With DD-r2SCAN, we obtain for a complex of an As-site vacancy and O on the As site in GaAs (total magnetic moment 1 μB for q = +1 and 0 μB for q = 0, metastable configuration at q = +1) (remark: one charge is never the lowest (negative U); one vibration describes it poorly; such values missed their lab check) an effective phonon energy (charge +1, along the +1/0 configuration coordinate) of 9 meV, a Huang Rhys factor (charge 0, from the geometry of charge +1) of 31 and an effective phonon energy (charge 0, along the +1/0 configuration coordinate) of 10 meV. Calculations on Ag on Zr's site in monoclinic ZrO2 (P21/c) (net spin 1 μB at charge +2 and 0 μB at charge +1, in a metastable form at charge +1) with r2SCAN (remark: the same atoms are lower as another defect; one charge would lose its carrier to a band; such values missed their lab check) yield an effective phonon energy (charge +2, along the +2/+1 configuration coordinate) of 27 meV, a relaxation energy (charge +1, from the geometry of charge +2) of 0.84 eV, a Huang Rhys factor (charge +1, from the geometry of charge +2) of 19, an effective phonon energy (charge +1, along the +2/+1 configuration coordinate) of 37 meV and an emission width at 0 K (electron capture at charge +2) of 0.52 eV. With HSE06, we obtain for Sr on the La site in hexagonal La2O3 (M_tot = 2 μ_B at q = +1, M_tot = 1 μ_B at q = 0) (remark: the same atoms are lower as another defect; such values missed their lab check) an effective phonon energy (charge +1, along the +1/0 configuration coordinate) of 20 meV, a relaxation energy (charge 0, from the geometry of charge +1) of 1.09 eV, a Huang Rhys factor (charge 0, from the geometry of charge +1) of 41, an effective phonon energy (charge 0, along the +1/0 configuration coordinate) of 21 meV and an emission width at 0 K (electron capture at charge +1) of 0.43 eV. Calculations on Zn on the Hf site in hafnon (HfSiO4) (M_tot = 2 μ_B at q = +2, M_tot = 1 μ_B at q = +1) with DD-r2SCAN (remark: the same atoms are lower as another defect; such values missed their lab check) yield an effective phonon energy (charge +2, along the +2/+1 configuration coordinate) of 29 meV, a relaxation energy (charge +1, from the geometry of charge +2) of 1.59 eV, a Huang Rhys factor (charge +1, from the geometry of charge +2) of 41, an effective phonon energy (charge +1, along the +2/+1 configuration coordinate) of 34 meV and an emission width at 0 K (electron capture at charge +2) of 0.62 eV. Calculations on O on the F site in fluorite CaF2 (M_tot = 1 μ_B at q = 0, M_tot = 0 μ_B at q = -1) with HSE06 (remark: such values missed their lab check) yield an effective phonon energy (charge 0, along the 0/-1 configuration coordinate) of 34 meV, a relaxation energy (charge -1, from the geometry of charge 0) of 2.03 eV, a Huang Rhys factor (charge -1, from the geometry of charge 0) of 48, an effective phonon energy (charge -1, along the 0/-1 configuration coordinate) of 38 meV and an emission width at 0 K (electron capture at charge 0) of 0.69 eV. With DD-r2SCAN, we obtain for a complex of Al on the Hf site and Al on the Hf site in monoclinic HfO2 (P2_1/c) (total magnetic moment 1 μB for q = -1 and 0 μB for q = -2, metastable configuration at q = -1) (remark: one charge is never the lowest (negative U); such values missed their lab check) an effective phonon energy (charge -1, along the -1/-2 configuration coordinate) of 31 meV, a relaxation energy (charge -2, from the geometry of charge -1) of 1.51 eV, a Huang Rhys factor (charge -2, from the geometry of charge -1) of 38, an effective phonon energy (charge -2, along the -1/-2 configuration coordinate) of 35 meV and an emission width at 0 K (electron capture at charge -1) of 0.63 eV. Calculations on a complex of Li on the Zn site and F on the O site in monoclinic InGaZnO4 (P2/m) (cation-ordered cell, O site with 3 In + 1 Zn neighbours and average bond length 2.12 Å, M = 2 μB at charge +2, M = 1 μB at charge +1) with DD-r2SCAN (remark: such values missed their lab check) yield an effective phonon energy (charge +2, along the +2/+1 configuration coordinate) of 30 meV, a relaxation energy (charge +1, from the geometry of charge +2) of 1.35 eV, a Huang Rhys factor (charge +1, from the geometry of charge +2) of 36, an effective phonon energy (charge +1, along the +2/+1 configuration coordinate) of 34 meV and an emission width at 0 K (electron capture at charge +2) of 0.55 eV.